DFT results

PBEsol+D3(BJ) predicts that LaLuO3 (P3m1) (+0.8% biaxial strain in the (11-20) plane) has a calculated band gap of 4.0 eV. In experiments on unstrained LaLuO3 (perovskite, Pnma), the optical gap is 5.6 eV.